| Compound | Functional | Expected number of nuclear memories per defect | T_2,Ramsey [µs] | Transverse relaxation time T_2 [ms] |
|---|---|---|---|---|
| 3C-SiC:NV⁻ (Ge cap, ¹³C = 1.3%, ²⁹Si = 3.9%) | PBE (216 sites) and PyCCE | 0.614 | 0.647 | 1.50 |